| Crystal | System | Method | Remark | Result |
|---|---|---|---|---|
| interstitial O near the interface of SiO2 on the polar faces of 4H-SiC | 0.3 Å into the 4H-SiC from interface 1, the Si face, (0001), of 4H-SiC against SiO2, bonded to 1 C + 1 Si at charge 0, bonded to 4 Si at charge -2, Fermi level at the VBM of 4H-SiC, against O2 molecules | HISS | one site in one model; its depth differs with its charge; not checked against measurements | E^f (q = -1) 5.80 eV; E^f (q = -2) 7.10 eV |
| CC(CF3)O on Rh(100) | - | RPBE//rev-vdW-DF2 | the same calculation in rev-vdW-DF2 missed its lab check | reaction energy of formation from gaseous CH4, H2O, HF and H2 6.64 eV |
| HCOO on Ru(0001) precovered with C8H12 (1,5-cyclooctadiene) at 1.3 per nm² | 1.59 nm² cell, cod: 1,5-cyclooctadiene | optB88-vdW//rev-vdW-DF2 | the same calculation in rev-vdW-DF2 missed its lab check on clean surfaces | formation energy E_f with respect to gaseous H2O, CH4 and H2 0.56 eV |